DFT results

Within LAK ΔSCF on r2SCAN geometries, a Zn atom (with a share of the trapped electrons; neighbours O at 1.97, 2.02 and 2.07 Å; nearest metal Zn at 2.38 Å; 2.65 Å from the defect) at interstitial H (charge -1; as a hydroxyl; nearest metals Zn at 2.5 Å, Ga at 2.7 Å, Zn at 2.7 Å, In at 2.8 Å and Zn at 2.8 Å) in amorphous form of InGaZnO4 (remark: not checked against measurements; a learned potential made the glass; metals trap two of the electrons, and in HSE06 such forms are almost never as stable as charge +1; includes a lasting rearrangement of the glass; without the cell's charged background, about 0.2 eV higher per unit of positive charge) is found to have a Zn 2p binding energy relative to the average for zinc in the defect-free film of 0.15 eV.